{"formula": "a-InGaO (In:Ga = 1:1)", "case": "O atom (bonded to 3 In and 1 Ga; to 2 In and 1 Ga without the defect; 3.92 Å from the defect) at an O vacancy (charge +2; the missing O was bonded to 2 In and 1 Ga; nearest metals In at 2.1 Å, In at 2.4 Å, Ga at 2.6 Å, Ga at 3.6 Å and In at 3.7 Å)", "xc": "LAK on r2SCAN geometries", "remark": "such values missed their lab check; a learned potential made the glass; includes a lasting rearrangement of the glass", "C_Q(¹⁷O) [MHz]": -1.62}
{"formula": "amorphous Si3N4 with 4.3 NH2 and 4.3 NH per nm²", "case": "reaction N-H* + HfCl4 → N-HfCl3* + HCl at a full inhibitor layer of benzenethiol (bound by PhSH + NH2* → C6H5S* + NH3; 3.4 per nm²), less one molecule per cell,, 1.16 nm² cell, gas at 10 Pa", "xc": "transition-state theory on optB88-vdW//r2SCAN+rVV10", "remark": "not checked against measurements; its edge-sharing tetrahedra may be unusually reactive; one patch of a glass that a learned potential made; the slab has a lower form; with estimated vibrations", "Arrhenius activation energy for reaction from the adsorbed state (250 °C) [eV]": 1.53, "log10[k(250 °C)/s⁻¹] for the adsorbed precursor state reacting": -1.7, "log kb (base 10, backward reaction, s⁻¹) at 250 °C": 6.9, "Arrhenius-form activation energy for release of the gaseous product from the surface at 250 °C [eV]": 0.43, "log10(k_des/s⁻¹) of the gaseous product at 250 °C": 11.7, "log10 of the reactive uptake coefficient at 250 °C": -7.1}
{"formula": "an O vacancy with added F near the interface of amorphous HfO2 on amorphous InGaZn4O7", "case": "1.8 Å into the amorphous HfO2 from interface 1", "xc": "DFT-r2SCAN", "remark": "one site in one model; the defect moves or rebonds away from this site; a lower structure may be missing; not checked against measurements", "passivation reaction energy referenced to F2 molecules, with the Fermi level at mid-gap of amorphous InGaZn4O7 (negative = exothermic) [eV]": -2.57, "reaction energy of passivation by HF with release of 1/2 H2, Fermi level at midgap of amorphous InGaZn4O7 (negative = exothermic) [eV]": 0.25}
{"formula": "a-InZnO (In:Zn = 2:1)", "case": "In atom (bonded to 6 O at 2.05 to 2.30 Å), defect-free, quenched sample 2", "xc": "HSE06 on r2SCAN geometries", "remark": "such values missed their lab check, which had only other elements; a learned potential made the glass", "¹¹⁵In quadrupolar coupling constant C_Q [MHz]": -180}
{"formula": "InGaZnO4 (indium gallium zinc oxide)", "sg": "P2/m, monoclinic", "case": "Mg dopant on a Zn site paired with an O interstitial, Ga and Zn ordered in rows, charge -2", "xc": "DFT-r2SCAN", "QTAIM charge of a single O atom 1.1 Å away from the defect centre [e]": -1.33, "q_Bader(O) averaged over 2 atoms 2.0 Å from the defect center [e]": -1.35, "QTAIM charge of a single O atom 2.1 Å away from the defect centre [e]": -1.36, "QTAIM charge of a single Ga atom 2.3 Å away from the defect centre [e]": 1.91, "QTAIM charge of a single Zn atom 2.3 Å away from the defect centre [e]": 1.32, "QTAIM charge of a single Zn atom 2.5 Å away from the defect centre [e]": 1.34}
{"formula": "α-Ga2O3", "case": "Y dopant on a Ga site, neutral, 1e20 defects/cm³", "xc": "HSE06 (partly with r2SCAN force constants) + T-matrix and Boltzmann transport", "remark": "the same calculation in r2SCAN missed its lab check", "⟨τph-def⁻¹⟩ at 1.5 THz (IFC perturbation only) [ns⁻¹]": 0.84, "⟨τph-def⁻¹⟩ at 2 THz (IFC perturbation only) [ns⁻¹]": 3.1, "⟨τph-def⁻¹⟩ at 3 THz (IFC perturbation only) [ns⁻¹]": 34, "⟨τph-def⁻¹⟩ at 4 THz (IFC perturbation only) [ns⁻¹]": 74, "⟨τph-def⁻¹⟩ at 6 THz (IFC perturbation only) [ns⁻¹]": 33, "⟨τph-def⁻¹⟩ at 8 THz (IFC perturbation only) [ns⁻¹]": 88}
{"formula": "MoSi2", "sg": "I4/mmm", "case": "free-standing 1.81 nm thick (110) film, 8 atomic layers, with 5.6 H atoms/nm² adsorbed in an ordered layer on the top face, 300 K, current along [1-1-1]", "xc": "RPBE on rescaled r2SCAN geometries", "remark": "not checked against measurements", "width-normalized ballistic conductance [G₀/nm]": 5.63, "ballistic Landauer conductance per cross-sectional area G/A [×10¹⁵ S/m²]": 0.239, "ballistic conductance per unit area normalised by its bulk value": 1.64, "σ/σ_bulk in the constant relaxation time approximation with τ = τ_bulk": 1.18, "G_bal/G_bal,clean along the same crystal direction": 0.821}
{"formula": "amorphous 5:1:3 indium-gallium-zinc oxide", "case": "In atom (bonded to 5 O; 3.27 Å from the defect) at interstitial H (charge -1; as H on metal; nearest metals Zn at 1.7 Å, In at 1.7 Å, Zn at 2.5 Å, In at 3.1 Å and In at 3.3 Å)", "xc": "DFT-r2SCAN", "remark": "such values missed their lab check, which had only other elements; a learned potential made the glass; usually not the lowest form at this charge", "¹¹⁵In quadrupolar coupling constant C_Q [MHz]": 147, "EFG asymmetry parameter η": 0.87}
{"formula": "gaseous AlCl3(thf)", "case": "name: trichloro(tetrahydrofuran)aluminium", "xc": "r2SCAN-D4//ωB97X-D3(BJ)", "remark": "not checked against measurements", "vertical IP [eV]": 9.94, "adiabatic ionisation potential (AIP) [eV]": 9.67}
{"formula": "SiICH3* → CH3* + SiI* on Si-terminated NbSi2(10-12)", "xc": "harmonic transition-state theory on r2SCAN+rVV10//rev-vdW-DF2", "remark": "the same calculation in rev-vdW-DF2 missed its lab check on barriers; the surface itself rearranges", "log10(kf/s⁻¹) at 200 °C": 0.5, "log10(kf/s⁻¹) at 300 °C": 2.5, "log10(kf/s⁻¹) at 400 °C": 3.9}
{"formula": "surface reaction NH3_ads → NH2_ads + H_ads on Mo(110) with 4.5 × 10¹⁴ cm⁻² of preadsorbed N(CH3)2", "case": "1.12 nm² cell", "xc": "rev-vdW-DF2", "remark": "the barrier may be too high, as the path starts above the reactants' lowest state; the layer rearranges into a higher form than its reference, and a lower one may exist", "length of the breaking N-H bond in the transition state [Å]": 1.30, "ν‡ (magnitude of the imaginary frequency, fixed slab) [cm^-1]": 1207, "net adsorbate charge at the transition state from Bader analysis [e]": -0.30, "ZPE correction to Ea,fwd [eV]": -0.16}
{"formula": "a-GaZnO (Ga:Zn = 1:2)", "case": "O atom (bonded to 2 Ga; 3.91 Å from the defect) at interstitial H (charge +1; as a hydroxyl; nearest metals Ga at 2.4 Å, Zn at 2.5 Å, Zn at 2.5 Å, Zn at 2.6 Å and Zn at 2.8 Å)", "xc": "DFT-r2SCAN", "remark": "not checked against measurements; a learned potential made the glass; includes a lasting rearrangement of the glass; without the cell's charged background, about 0.2 eV higher per unit of positive charge; with the core hole its sign may differ", "initial-state chemical shift of the O 1s binding energy from its mean in the defect-free film [eV]": -0.92, "change in the atom's initial-state O 1s binding energy on introducing the defect [eV]": -0.03}
{"formula": "gaseous IrF5⁻", "case": "anion of: iridium pentafluoride", "xc": "ωB97M-V//ωB97X-D3(BJ)", "lowest-energy spin multiplicity": 2}
{"formula": "Cu", "sg": "Fm-3m, cubic", "case": "intrinsic stacking fault (ISF) on (111), under 2% compressive biaxial strain in the plane", "xc": "DFT-r2SCAN", "remark": "not checked against measurements", "planar fault energy [mJ/m²]": 43.8}
{"formula": "a-InZnO (In:Zn = 1:2)", "case": "In atom (bonded to 6 O; 2.71 Å from the defect) at an O vacancy holding two H (charge +2; as one H on metal and a hydroxyl; the missing O was bonded to 2 In and 2 Zn; nearest metals Zn at 1.9 Å, In at 2.0 Å, In at 2.3 Å, Zn at 3.0 Å and Zn at 3.5 Å)", "xc": "HSE06 on r2SCAN geometries", "remark": "such values missed their lab check, which had only other elements; a learned potential made the glass", "¹¹⁵In quadrupolar coupling constant C_Q [MHz]": 96}
{"formula": "amorphous 3:1:2 indium-gallium-zinc oxide", "case": "Zn atom (bonded to 5 O; to 6 O without the defect; 2.51 Å from the defect) at an O vacancy (charge 0; the missing O was bonded to 1 In and 3 Zn; nearest metals In at 1.7 Å, Zn at 2.0 Å, Zn at 2.3 Å, Zn at 2.5 Å and Zn at 3.4 Å)", "xc": "DFT-r2SCAN", "remark": "not checked against measurements; a learned potential made the glass; it may ionize in a larger cell; with the core hole its sign may differ", "initial-state chemical shift of the Zn 1s binding energy from its mean in the defect-free film [eV]": 0.02, "change in the atom's initial-state Zn 1s binding energy on introducing the defect [eV]": 0.36}